DFT results

## amorphous HfO$_{2}$ with 6.7 OH/nm², reaction [C2H5O]* + Hf(OtBu)4 → OtBu* + [C2H5O]Hf(OtBu)3 (Hf(OtBu)4 = tetrakis(tert-butoxo)hafnium) at a full inhibitor layer of ethanol (bound by EtOH + OH* → C2H5O* + H2O; 5.9 per nm²), slab cell with a surface area of 1.19 nm²
r2SCAN+rVV10 results
remark: not checked against measurements; crowded by its periodic images; from a constrained structure, not a true saddle; one patch of a glass that a learned potential made; the constraint may raise the top
activation barrier (from the adsorbed state): 2.91 eV